{"compound": "Ge(100)-p(2×2) with tilted dimers and no adsorbates", "system": "reaction SiH2Cl2 → SiH2Cl* + Cl* (dissociative adsorption), A = 1.28 nm² per surface cell", "method": "RPBE//r2SCAN+rVV10", "remark": "not checked against measurements", "adsorption energy before reaction, E(adsorbed) − E(separated) [eV]": 0.18, "reaction energy from separated reactants to product [eV]": -0.56, "energy of reaction from isolated reactants to product, at the best site identified [eV]": -0.66}
{"compound": "H-Si(110) surface with each top Si atom singly terminated", "system": "etch step Cl2(g) → Cl (on a further Si) + Cl (on the site's own Si and its neighbour Si), with the surface's Si-Si and Si-Si parted (the first reaction of Cl2 near the Si-Si back bond of (*Si)(*SiH)2SiCl), simulation cell of 1.25 nm²", "method": "rev-vdW-DF2//r2SCAN+rVV10", "remark": "not checked against measurements", "E_ads = E(surface + reactant) − E(surface) − E(reactant) [eV]": -0.23, "product energy relative to the separated reactants [eV]": -0.58}
{"compound": "α-cristobalite SiO2(101) with 4.9 single silanols per nm²", "system": "reaction O-SnMe3* + NH3 → O-SnMe2(NH2)* + CH4 (co-reactant's ligand exchange; following O-H* + SnMe4 → O-SnMe3* + CH4; the grafted Sn is bonded to one O of the surface), 1.63 nm² cell", "method": "r2SCAN+rVV10", "remark": "not checked against measurements", "E(pre-reaction complex) − E(surface) − E(gas-phase reactant) [eV]": -0.69, "final-state energy with the by-product desorbed, referenced to the isolated reactants [eV]": -0.61, "reaction energy ΔEr before product desorption, referenced to the separated reactants [eV]": -0.75, "energy change on desorption of the product molecule (adsorbed → gas) [eV]": 0.14}
{"compound": "β-Si3N4 (0001) surface with NH2 and NH densities of 6.0 and 6.0 nm⁻², respectively", "system": "reaction N-WCl4* + N2H4 → N-WCl3(NHNH2)* + HCl (co-reactant's ligand exchange; following N-H* + WCl5 → N-WCl4* + HCl; the grafted W is bonded to one N of the surface; one surface proton has also moved), A = 1.50 nm² per surface cell", "method": "r2SCAN+rVV10", "remark": "not checked against measurements", "adsorption energy before reaction, E(adsorbed) − E(separated) [eV]": -1.11, "energy change on going from the separated reactants to the separated products [eV]": 0.56, "E(separated products, best site found) − E(separated reactants) [eV]": 0.35, "energy of the adsorbed products relative to the separated reactants, before desorption [eV]": 0.10, "energy needed to release the adsorbed product into the gas phase [eV]": 0.45}